Simulation summary

compound & system & theory & remark & result \\
\hline
a-InGaZnO (In:Ga:Zn = 1:1:2) & Zn atom (bonded to 4 O at 1.90 to 2.11 Å), defect-free, melt-quenched sample 7 & r2SCAN with semicore states & such values missed their lab check; a learned potential made the glass & ⁶⁷Zn quadrupolar coupling constant C_Q 28.6 MHz \\
indium zinc oxide (amorphous, 1 In per 2 Zn) & Zn atom (bonded to 4 O at 1.87 to 2.09 Å), defect-free, melt-quenched sample 6 & LAK on r2SCAN geometries & such values missed their lab check; a learned potential made the glass & ⁶⁷Zn quadrupolar coupling constant C_Q 27.1 MHz \\
amorphous In-Ga-Zn oxide (In:Ga:Zn = 5:1:6) & Zn atom (bonded to 4 O and 1 H; to 5 O without the defect; 1.95 Å from the defect) at an O vacancy with one H 3.3 Å away (charge -1; as H on metal; the missing O was bonded to 2 In and 2 Zn; the metals nearest to the vacant site are In at 1.6 Å, Zn at 1.8 Å, Zn at 2.0 Å, Zn at 2.3 Å and Zn at 3.6 Å) & HSE06 on r2SCAN geometries & such values missed their lab check; a learned potential made the glass; it may ionize in a larger cell; metals trap two of the electrons, and in HSE06 such forms are almost never as stable as charge +1 & ⁶⁷Zn quadrupolar coupling constant C_Q -21.1 MHz \\
a-InGaZnO (In:Ga:Zn = 1:4:1) & Zn atom (bonded to 5 O; 3.19 Å from the defect) at interstitial H (charge -1; as H on metal; nearest metals Ga at 1.7 Å, Ga at 1.8 Å, Ga at 2.7 Å, Ga at 2.9 Å and Zn at 3.2 Å) & r²SCAN & such values missed their lab check; a learned potential made the glass; usually not the lowest form at this charge & ⁶⁷Zn quadrupolar coupling constant C_Q 16.0 MHz; quadrupolar asymmetry parameter η_Q 0.75 \\
amorphous InGaZnO₄ with a low mass density of 5.24 g cm⁻³ & Zn atom (bonded to 5 O; to 4 O without the defect; 2.56 Å from the defect) at interstitial H (charge -1; as a hydroxyl; nearest metals Zn at 2.5 Å, Zn at 2.6 Å, In at 2.8 Å, Ga at 2.9 Å and Zn at 3.1 Å) & HSE06 on r2SCAN geometries & such values missed their lab check; a learned potential made the glass; the structure isn't a minimum in HSE06; metals trap two of the electrons, and in HSE06 such forms are almost never as stable as charge +1 & ⁶⁷Zn quadrupolar coupling constant C_Q 18.2 MHz \\
a-InGaZnO (In:Ga:Zn = 2:3:1) & Zn atom (with a share of the trapped electrons; neighbours O at 1.95, 1.96 and 2.34 Å; nearest metal In at 2.53 Å; 0.93 Å from the defect) at an O vacancy with one H 2.9 Å away (charge -1; as H on metal; the missing O was bonded to 2 In and 2 Ga; the metals nearest to the vacant site are Zn at 0.9 Å, In at 2.2 Å, In at 2.4 Å, Ga at 2.6 Å and Zn at 3.4 Å) & LAK on r2SCAN geometries & such values missed their lab check; a learned potential made the glass; metals trap two of the electrons, and in HSE06 such forms are almost never as stable as charge +1; the sign means little, as η is near 1 & ⁶⁷Zn quadrupolar coupling constant C_Q -32.8 MHz; quadrupolar asymmetry parameter η_Q 0.95 \\
gallium zinc oxide (amorphous, 2 Ga per 1 Zn) & Zn atom (bonded to 4 O; 3.48 Å from the defect) at an O vacancy holding one H (charge +1; as H on metal; the missing O was bonded to 2 Ga and 2 Zn; nearest metals Ga at 2.2 Å, Zn at 2.4 Å, Ga at 2.4 Å, Zn at 2.6 Å and Ga at 3.5 Å) & HSE06 on r2SCAN geometries & such values missed their lab check; a learned potential made the glass & ⁶⁷Zn quadrupolar coupling constant C_Q 29.6 MHz \\
gallium zinc oxide (amorphous, 1 Ga per 2 Zn) & Zn atom (bonded to 4 O; 3.74 Å from the defect) at an O vacancy (charge 0; the missing O was bonded to 1 Ga and 2 Zn; nearest metals Ga at 1.5 Å, Zn at 1.5 Å, Zn at 2.1 Å, Ga at 3.2 Å and Zn at 3.4 Å) & LAK on r2SCAN geometries & such values missed their lab check; a learned potential made the glass & ⁶⁷Zn quadrupolar coupling constant C_Q 29.3 MHz \\
amorphous In-Zn oxide (In:Zn = 1:3) & Zn atom (bonded to 4 O; 3.84 Å from the defect) at an O vacancy (charge 0; the missing O was bonded to 1 In and 3 Zn; nearest metals In at 1.7 Å, Zn at 1.8 Å, Zn at 2.1 Å, Zn at 2.5 Å and In at 3.3 Å) & LAK on r2SCAN geometries & such values missed their lab check; a learned potential made the glass; it may ionize in a larger cell & ⁶⁷Zn quadrupolar coupling constant C_Q 11.8 MHz \\
a-InGaZnO (In:Ga:Zn = 2:1:2) & Zn atom (bonded to 4 O; 2.72 Å from the defect) at interstitial H (charge +1; as a hydroxyl; nearest metals Zn at 2.5 Å, In at 2.7 Å, Zn at 2.7 Å, In at 2.8 Å and In at 3.5 Å) & LAK on r2SCAN geometries & such values missed their lab check; a learned potential made the glass; includes a lasting rearrangement of the glass & ⁶⁷Zn quadrupolar coupling constant C_Q 19.6 MHz \\
a-InGaZnO (In:Ga:Zn = 1:3:6) & Zn atom (bonded to 4 O; 3.08 Å from the defect) at interstitial H (charge -1; as H on metal; nearest metals Zn at 1.7 Å, Ga at 1.7 Å, Zn at 2.5 Å, Zn at 2.9 Å and Zn at 3.1 Å) & HSE06 on r2SCAN geometries & such values missed their lab check; a learned potential made the glass; usually not the lowest form at this charge & ⁶⁷Zn quadrupolar coupling constant C_Q -7.4 MHz \\
a-InGaZnO (In:Ga:Zn = 2:1:3) & Zn atom (bonded to 4 O at 1.90 to 2.08 Å), defect-free, melt-quenched sample 3 & r2SCAN with semicore states & such values missed their lab check; a learned potential made the glass; the sign means little, as η is near 1 & ⁶⁷Zn quadrupolar coupling constant C_Q -17.8 MHz \\
a-InGaZnO (In:Ga:Zn = 1:3:2) & Zn atom (bonded to 5 O; 3.05 Å from the defect) at an O vacancy (charge +2; the missing O was bonded to 1 In and 2 Ga; nearest metals In at 2.2 Å, Ga at 2.4 Å, Ga at 2.8 Å, Ga at 2.9 Å and Zn at 3.0 Å) & LAK on r2SCAN geometries & such values missed their lab check; a learned potential made the glass & ⁶⁷Zn quadrupolar coupling constant C_Q -18.3 MHz \\
indium zinc oxide (amorphous, 2 In per 1 Zn) & Zn atom (bonded to 4 O; 3.58 Å from the defect) at an O vacancy holding one H (charge +1; as H on metal; the missing O was bonded to 1 In and 2 Zn; nearest metals Zn at 1.9 Å, In at 1.9 Å, Zn at 2.4 Å, In at 3.4 Å and In at 3.5 Å) & r²SCAN & such values missed their lab check; a learned potential made the glass & ⁶⁷Zn quadrupolar coupling constant C_Q -15.5 MHz; quadrupolar asymmetry parameter η_Q 0.53 \\
gallium zinc oxide (amorphous, 1 Ga per 5 Zn) & Zn atom (bonded to 4 O; to 5 O without the defect; 2.38 Å from the defect) at an O vacancy holding one H (charge +1; as H on metal; the missing O was bonded to 4 Zn; nearest metals Zn at 1.9 Å, Zn at 2.0 Å, Zn at 2.0 Å, Zn at 2.4 Å and Zn at 3.1 Å) & LAK on r2SCAN geometries & such values missed their lab check; a learned potential made the glass & ⁶⁷Zn quadrupolar coupling constant C_Q 17.7 MHz \\
gallium zinc oxide (amorphous, 1 Ga per 1 Zn) & Zn atom (bonded to 4 O; 2.77 Å from the defect) at an O vacancy (charge +2; the missing O was bonded to 1 Ga and 3 Zn; nearest metals Ga at 2.1 Å, Zn at 2.7 Å, Zn at 2.8 Å, Zn at 2.9 Å and Ga at 3.2 Å) & LAK on r2SCAN geometries & such values missed their lab check; a learned potential made the glass; includes a lasting rearrangement of the glass & ⁶⁷Zn quadrupolar coupling constant C_Q -18.1 MHz \\
indium zinc oxide (amorphous, 1 In per 1 Zn) & Zn atom (bonded to 4 O; 3.93 Å from the defect) at interstitial H (charge +1; as a hydroxyl; nearest metals In at 2.4 Å, Zn at 2.4 Å, In at 2.7 Å, Zn at 2.7 Å and In at 2.7 Å) & r²SCAN & such values missed their lab check; a learned potential made the glass & ⁶⁷Zn quadrupolar coupling constant C_Q 27.7 MHz; quadrupolar asymmetry parameter η_Q 0.40 \\
indium zinc oxide (amorphous, 5 In per 1 Zn) & Zn atom (bonded to 4 O; to 5 O without the defect; 2.55 Å from the defect) at interstitial H (charge -1; as a hydroxyl; nearest metals Zn at 2.5 Å, In at 2.7 Å, In at 2.9 Å, In at 2.9 Å and In at 3.1 Å) & LAK on r2SCAN geometries & such values missed their lab check; a learned potential made the glass; it may ionize in a larger cell; metals trap two of the electrons, and in HSE06 such forms are almost never as stable as charge +1; includes a lasting rearrangement of the glass & ⁶⁷Zn quadrupolar coupling constant C_Q -22.0 MHz \\
indium zinc oxide (amorphous, 1 In per 5 Zn) & Zn atom (bonded to 4 O at 1.91 to 2.05 Å), defect-free, melt-quenched sample 5 & LAK on r2SCAN geometries & such values missed their lab check; a learned potential made the glass & ⁶⁷Zn quadrupolar coupling constant C_Q 29.0 MHz \\
a-InGaZnO (In:Ga:Zn = 3:1:2) & Zn atom (bonded to 4 O; 2.43 Å from the defect) at an O vacancy holding two H (charge +2; as one H on metal and a hydroxyl; the missing O was bonded to 4 In; nearest metals In at 2.1 Å, In at 2.3 Å, In at 2.3 Å, In at 2.6 Å and Ga at 3.5 Å) & r²SCAN & such values missed their lab check; a learned potential made the glass & ⁶⁷Zn quadrupolar coupling constant C_Q 15.9 MHz; quadrupolar asymmetry parameter η_Q 0.47 \\
a-InGaZnO (In:Ga:Zn = 2:1:1) & Zn atom (bonded to 4 O; 3.97 Å from the defect) at an O vacancy (charge +2; the missing O was bonded to 3 In and 1 Ga; nearest metals In at 2.2 Å, In at 2.3 Å, Ga at 2.4 Å, In at 2.5 Å and In at 3.3 Å) & HSE06 on r2SCAN geometries & such values missed their lab check; a learned potential made the glass & ⁶⁷Zn quadrupolar coupling constant C_Q 26.1 MHz \\
amorphous In-Ga-Zn oxide (In:Ga:Zn = 3:2:1) & Zn atom (bonded to 3 O and 1 H; to 4 O without the defect; 1.62 Å from the defect) at an O vacancy holding one H (charge +1; as H on metal; the missing O was bonded to 1 In, 1 Ga and 2 Zn; nearest metals Ga at 1.9 Å, Zn at 2.3 Å, In at 2.5 Å, Zn at 2.6 Å and Ga at 3.2 Å) & HSE06 on r2SCAN geometries & such values missed their lab check; a learned potential made the glass; includes a lasting rearrangement of the glass; the sign means little, as η is near 1 & ⁶⁷Zn quadrupolar coupling constant C_Q 18.8 MHz \\
a-InGaZnO (In:Ga:Zn = 1:2:1) & Zn atom (bonded to 4 O; 2.21 Å from the defect) at interstitial H (charge -1; as a hydroxyl; nearest metals Zn at 2.2 Å, Ga at 2.2 Å, In at 2.7 Å, Zn at 2.8 Å and Ga at 3.1 Å) & r²SCAN & such values missed their lab check; a learned potential made the glass; metals trap two of the electrons, and in HSE06 such forms are almost never as stable as charge +1; the sign means little, as η is near 1 & ⁶⁷Zn quadrupolar coupling constant C_Q 15.4 MHz; quadrupolar asymmetry parameter η_Q 1 \\
a-InGaZnO (In:Ga:Zn = 3:1:1) & Zn atom (with a share of the trapped electrons; neighbours O at 1.89, 1.98 and 2.27 Å; nearest metal Ga at 2.33 Å; 1.76 Å from the defect) at an O vacancy with one H 3.9 Å away (charge -1; as H on metal; the missing O was bonded to 2 In and 1 Zn; the metals nearest to the vacant site are Ga at 1.1 Å, Zn at 1.8 Å, Zn at 2.0 Å, In at 3.3 Å and Zn at 3.4 Å) & r²SCAN & such values missed their lab check; a learned potential made the glass; it may ionize in a larger cell; metals trap two of the electrons, and in HSE06 such forms are almost never as stable as charge +1 & ⁶⁷Zn quadrupolar coupling constant C_Q 35.4 MHz; quadrupolar asymmetry parameter η_Q 0.75 \\